## α-cristobalite SiO2(101) with 4.9 single silanols per nm², band of the Ru-C stretch of CH bonded to two C and Ru (2 modes per cell) at the reacting site before the step O-Ru(EtCp)* + N2H4 → O-Ru(NHNH2)* + EtCpH (earlier: Ru(EtCp)(dmpd) binds at O-H and loses dmpd as Hdmpd; dmpd = 2,4-dimethylpentadienyl), 1.6 nm² cell
PBEsol results
remark: another conformer than in r2SCAN+rVV10
mean length of the stretching bonds: 2.091 Å